First-principles data

We ran PBEsol+D4 on In₂Al₂PAs₃ (P-4m2) and found that its minimum optical phonon frequency ω_min at the Γ point (imaginary modes negative) is 53.74 cm-1.
When Y₃NbRu₄ (P4/mmm) is calculated with DFT-PBEsol, the elastic constant C44 is 50.28 GPa, the Poisson's ratio (Voigt–Reuss–Hill average) is 0.317, the polycrystalline longitudinal elastic wave velocity vl is 5.141 km s⁻¹, the speed of sound (shear waves, polycrystal) is 2.661 km s⁻¹ and the θD^el is 338.4 K.
We ran DFT-HSE06 on ScRbO₂ (P6₃/mmc) and found that its calculated VBM–CBM gap is 2.3 eV.
When Na₃Hg₂In₃Te₈ (P-4) is calculated with DFT-r2SCAN, the conduction-band effective mass is 0.14 m₀.